Calculations on a Si atom (in ClH2Si; bonded to 2 H and Cl, and to O of the surface) of reacted SiH2Cl2 (split into ClH2Si (on O) and Cl (with no bond to the surface)) on AlN(0001), with OH on three in four of the top Al atoms and H2O on the rest (coverage 1.00 per nm²) with r²SCAN ΔSCF on r²SCAN+rVV10 geometries (remark: not checked against measurements; the slab has an unscreened polarization field; the surface is metastable, as it has a lower form; other products may be lower) yield a Si 2p3/2 CLS (reference: Si bonded to 2 H and 2 Cl in SiH2Cl2 gas) of -2.46 eV, a silicon 2p3/2 binding-energy shift due to initial-state effects, relative to Si bonded to 2 H and 2 Cl in an isolated SiH2Cl2 molecule of -1.42 eV and a relaxation part of the Si 2p3/2 XPS chemical shift relative to silicon bonded to 2 hydrogen and 2 chlorine atoms in gas-phase SiH2Cl2 of -1.04 eV.